DFT results

Compound	Space group	Theory	Result
L10 titanium aluminide	-	SevenNet-0 (machine-learned potential)	lowest ω_opt(Γ) (< 0 if imaginary) 210.7 cm^-1
Mo2BP	P63/mmc	PBEsol	lowest ω_opt(Γ) (< 0 if imaginary) 128.3 cm^-1; basal-plane ρ_e-ph at 300 K 48.14 μΩ cm; phonon-induced electrical resistivity in the c direction at 300 K 29.75 μΩ cm; λ_ep 1.239; electron mean free path at 300 K 2.292 nm